Simulation summary

Within r2SCAN, Hf_{i} migration in quartz-type germanium dioxide (path: the lowest for long-range travel along one line, charge +4) (remark: a rival form or path lies close; not checked against measurements) is found to have a lowest principal value of the saddle's elastic dipole less the ground state's orientation average (positive if it expands the crystal) of -4.3 eV, a middle principal value of the saddle's elastic dipole less the ground state's orientation average (positive if it expands the crystal) of -1.1 eV and a highest principal value of the saddle's elastic dipole less the ground state's orientation average (positive if it expands the crystal) of 7.3 eV.